Simulation summary

## twofold-coordinated N with a dangling bond (bonded to two Si) near the Si<sub>3</sub>N<sub>4</sub>/Si(001) interface, 3.0 Å into the amorphous Si3N4 from interface 1, total charge 0, reaction: N• + H2 → N-H + H
RPBE results
remark: one path at one site in one model; the released atom ends up bonded, not free; an end point may not be fully relaxed; not checked against measurements
reverse barrier: 1.09 eV

## Σ39 (752)[-111] symmetric tilt grain boundary in fcc Ir
PBEsol+SOC + Landauer transport results
remark: the same calculation in r2SCAN missed its lab check
specific resistance: 0.663 fΩ m²
mean electron reflection probability: 56.0 %
Landauer conductance per area: 0.8443 ×10¹⁵ S/m²

## complex formation in water (C<sub>3</sub>H<sub>3</sub>N<sub>2</sub>⁻ + [Bi(H<sub>2</sub>O)<sub>8</sub>]³⁺ ⇌ [Bi(C<sub>3</sub>H<sub>4</sub>N<sub>2</sub>)(OH)(H<sub>2</sub>O)<sub>5</sub>]²⁺ + 2 H<sub>2</sub>O), ligand, in any protonation state: imidazole
r2SCAN-D4/SMD//B3LYP-D4 with no outer waters results
remark: the same calculation in ωB97M-V/SMD missed its lab check; the method's mean absolute error on like measurements is 8.8 log units
log10 of the binding constant at 25 °C: 21.5

## RuSi in Pm-3m, free-standing 0.55 nm diameter [110] nanowire, 8 atoms per repeat, as Ru4Si4, 300 K, current along the wire
r²SCAN results
remark: not checked against measurements; magnetic here, unlike the bulk, perhaps spuriously
ballistic conductance: 2.69 G₀
ballistic conductance per cross-sectional area: 0.868 ×10¹⁵ S/m²
ratio to the bulk's ballistic conductance per area: 2.02
ratio to the bulk's conductivity (at the same constant relaxation time): 0.938
share of the ballistic conductance in the majority spin channel: 30 %

## amorphous MoO<sub>3</sub> with 4.1 × 10¹⁴ OH/cm² (model of Mo native oxide), reaction O-H* + Hf(NMe2)4 → O-Hf(NMe2)3* + HNMe2 (Hf(NMe2)4 = tetrakis(dimethylamido)hafnium) at a full inhibitor layer of acetic acid (bound by AcOH + OH* → C2H3O2* + H2O; 4.1 per nm²), less one molecule per cell,, surface cell area 1.46 nm²
rev-vdW-DF2//r2SCAN+rVV10 results
remark: not checked against measurements; a structure isn't fully relaxed; from a constrained structure, not a true saddle; its electronic state is in doubt; one patch of a glass that a learned potential made; the reference layer relaxed to a lower form; the true top may be higher
activation barrier (from the adsorbed state): 0.15 eV

## homoepitaxial W adatom on W(110) under 3% biaxial tensile strain
r2SCAN+rVV10 results
distance to the nearest W atom (at its lowest site): 2.45 Å
height above the clean surface's outermost atom (at its lowest site): 1.78 Å
Bader charge (at its lowest site): -0.24 e
magnitude of its Hirshfeld spin moment (at its lowest site): 0.00 μB

## the reaction COOH* → CO2* + H* on Ni(111)
harmonic transition-state theory on r2SCAN+rVV10//rev-vdW-DF2 results
remark: the same calculation in rev-vdW-DF2 missed its lab check on barriers
log10 of the forward rate constant in s⁻¹ (200 °C): 4.3
log10 of the forward rate constant in s⁻¹ (300 °C): 5.9
log10 of the forward rate constant in s⁻¹ (400 °C): 7.0
log10 of the backward rate constant in s⁻¹ (300 °C, per site at unit coverages): 2.8

## HF* → F* + H* on C-precovered Mo(110) (11.6 C/nm²), supercell area of 1.12 nm²
harmonic transition-state theory on r2SCAN+rVV10//rev-vdW-DF2 results
remark: the same calculation in rev-vdW-DF2 missed its lab check on clean surfaces' barriers; the layer has a lower arrangement that the search missed; the surface itself rearranges; counts from the reactant's rearranged layer; the search may have missed a lower arrangement of the layer; may include a further rebuilding of the surface; any barrier to entering the layer is left out
log10 of the reaction probability per collision from the gas (300 °C, if the layer doesn't block it): -0.2

## reaction CHCHCCHCHO* + O* → CCHCCHCHO* + OH* on the Ru(0001) surface
harmonic transition-state theory on r2SCAN+rVV10//rev-vdW-DF2 results
remark: the same calculation in rev-vdW-DF2 missed its lab check on barriers
log10 of the forward rate constant in s⁻¹ (200 °C, per site at unit coverages): -2.6
log10 of the forward rate constant in s⁻¹ (300 °C, per site at unit coverages): 0.3
log10 of the forward rate constant in s⁻¹ (400 °C, per site at unit coverages): 2.3
log10 of the backward rate constant in s⁻¹ (300 °C, per site at unit coverages): 4.5

## amorphous In-Ga-Zn oxide (In:Ga:Zn = 5:1:6), O atom (bonded to 2 In and 2 Zn; 3.04 Å from the defect) at an O vacancy (charge 0; the missing O was bonded to 3 In; nearest metals In at 1.3 Å, In at 2.2 Å, In at 3.0 Å, Zn at 3.3 Å and In at 3.3 Å)
LAK on r2SCAN geometries results
remark: such values missed their lab check; a learned potential made the glass; includes a lasting rearrangement of the glass
quadrupole coupling C_Q of ¹⁷O: -1.59 MHz

## gas-phase dissociative ionization e⁻ + Ir(MeCp)(CO) → Ir(MeCp)⁺ + CO + 2 e⁻
PBE0-D3(BJ)//ωB97X-D3(BJ) results
remark: not checked against measurements; a ground state's spin is unsure
thermochemical threshold energy at 0 K: 9.39 eV

## gas-phase adduct of InF₃ with HCl preceding protonolysis to InClF₂ and HF, singlet
ωB97X-D3(BJ) results
entropy at 298 K and 1 bar relative to the separated reactants: -113.7 J/(mol K)
total Hirshfeld charge on the first reactant's atoms: -0.22 e

## amorphous InGaZnO4 (cooled at 270 K/ps), O atom (bonded to 2 In and 2 Zn; 2.85 Å from the defect) at an O vacancy (charge +2; the missing O was bonded to 1 In, 1 Ga and 2 Zn; nearest metals In at 2.2 Å, Ga at 2.4 Å, Zn at 2.4 Å, Zn at 2.5 Å and In at 3.6 Å)
r²SCAN results
remark: not checked against measurements; a learned potential made the glass; without the cell's charged background, about 0.2 eV higher per unit of positive charge; with the core hole its sign may differ
initial-state O 1s binding-energy shift (relative to its element's mean in the defect-free film): 0.20 eV
initial-state O 1s binding-energy shift (relative to the same atom without the defect): 0.58 eV

## In<sub>2</sub>O<sub>3</sub> in the amorphous phase, O atom (bonded to 4 In; 3.32 Å from the defect) at an O vacancy holding one H (charge +1; as H on metal; the missing O was bonded to 3 In; nearest metals In at 1.9 Å, In at 2.3 Å, In at 2.4 Å, In at 3.4 Å and In at 4.0 Å)
r²SCAN results
remark: not checked against measurements; a learned potential made the glass; without the cell's charged background, about 0.2 eV higher per unit of positive charge; with the core hole its sign may differ
initial-state O 1s binding-energy shift (relative to its element's mean in the defect-free film): 0.38 eV
initial-state O 1s binding-energy shift (relative to the same atom without the defect): 0.14 eV

## O-vacancy defect with NH added, near the a-Al<sub>2</sub>O<sub>3</sub>/a-InGaZnO<sub>4</sub> heterointerface, at a depth of 0.2 Å in amorphous InGaZnO<sub>4</sub> from interface 1
HSE results
remark: one site in one model; the passivant doesn't stay bonded at the defect; this method missed its lab check
isotropic N-14 hyperfine coupling of the atom with the most spin (charge state +4): 20.3 MHz

## reaction Rh(EtCp)(chd)* → Rh(chd)* + (EtCp)* on Rh(111), chd: 1,3-cyclohexadiene
rev-vdW-DF2 results
remark: this method puts whole depositions too far uphill
reaction energy (each species adsorbed separately): -2.06 eV

## pair of neutral Rh and W atoms in vacuum, lowest-energy state found, with respect to the isolated atoms
scalar-relativistic CCSD(T) results
remark: not checked against measurements; less sure, as one determinant describes the pair poorly
interaction energy (1 Å apart): 225.5 eV

## reaction Co(CH2CHCH2)(CO)3(g) → Co(s) + C2H4(g) + 1/2 C2H2(g) + 3 CO(g)
optB88-vdW//rev-vdW-DF2 results
remark: this method missed its lab check, putting depositions too far uphill
electronic reaction energy: 3.69 eV
reaction free energy with each gas at 1 bar (200 °C): 0.99 eV
reaction free energy with each gas at 1 bar (300 °C): 0.48 eV
reaction free energy with each gas at 1 bar (400 °C): -0.02 eV

## the gas-phase reaction La(hmds)3 → La(hmds)2 + hmds, hmds: bis(trimethylsilyl)amido
a collision-limit estimate on ωB97M-V//PBE0-D3(BJ) results
remark: not checked against measurements
log10 of an upper bound on the high-pressure rate constant in s⁻¹ (200 °C): -33.0
log10 of an upper bound on the high-pressure rate constant in s⁻¹ (300 °C): -23.2
log10 of an upper bound on the high-pressure rate constant in s⁻¹ (400 °C): -16.4

## AlHCl<sub>2</sub> on Al/Ni-terminated NiAl(110)
RPBE//rev-vdW-DF2 results
remark: the same calculation in rev-vdW-DF2 missed its lab check on binding energies
harmonic free energy of adsorption at 10 Pa (200 °C): 0.10 eV
harmonic free energy of adsorption at 10 Pa (300 °C): 0.35 eV
harmonic free energy of adsorption at 10 Pa (400 °C): 0.60 eV

## LiPd in P-6m2, after r2SCAN structural relaxation
LAK results
ballistic conductance per area (across the (0001) plane): 0.284 ×10¹⁵ S/m²
ballistic conductance per area (across the (10-10) plane): 0.693 ×10¹⁵ S/m²
ballistic conductance per area (across the (11-20) plane): 0.741 ×10¹⁵ S/m²
ballistic conductance per area (across the (10-11) plane): 0.627 ×10¹⁵ S/m²

## ZrIrSn in P-62m, after r2SCAN structural relaxation
GGA-PBEsol results
mean Fermi velocity: 6.02 ×10⁵ m/s

## bare diamond(100), with symmetric dimers (2×1), surface C atom (bonded to 3 C; level with the surface's top heavy atom; one of 16 alike)
PBEsol ΔSCF on r2SCAN+rVV10 geometries results
remark: less sure, as electrons probably drifted into a level that the hole pulls down
core-level C 1s binding energy (from the vacuum level, calibrated to one measured line): 289.94 eV
core-level C 1s binding-energy shift (relative to the substrate's own line): -1.12 eV

## SiO<sub>2</sub> on a Si(001) substrate (model #2), Si dangling bond (backed by three Si, a centre of the Pb family) near the interface, 1.2 Å into the Si from interface 2, total charge 0, reaction: Si• + H2 → Si-H + H
HISS + transition-state theory with a kT/h prefactor results
remark: one path at one site in one model; the released atom ends up bonded, not free; the same calculation in HSE06 missed its lab check
log10 of the zero-point-corrected forward rate per second (at 125 °C): 6.0
log10 of the zero-point-corrected forward rate per second (at 400 °C): 9.1
log10 of the zero-point-corrected reverse rate per second (at 125 °C): 4.5
log10 of the zero-point-corrected reverse rate per second (at 400 °C): 8.2